[LAK on r2SCAN geometries] amorphous form of InGaZnO₄, O atom (bonded to 2 In and 2 Zn; 3.58 Å from the defect) at interstitial H (charge +1; as a hydroxyl; nearest metals Ga at 2.3 Å, In at 2.7 Å, In at 2.8 Å, Ga at 2.8 Å and In at 3.0 Å) (remark: such values missed their lab check; a learned potential made the glass): ¹⁷O quadrupolar coupling constant C_Q = 1.67 MHz
[LAK on r2SCAN geometries] amorphous 4:1:1 indium-gallium-zinc oxide, O atom (bonded to 4 In at 2.17 to 2.33 Å), defect-free, quenched sample 1 (remark: such values missed their lab check; a learned potential made the glass): ¹⁷O quadrupolar coupling constant C_Q = 2.33 MHz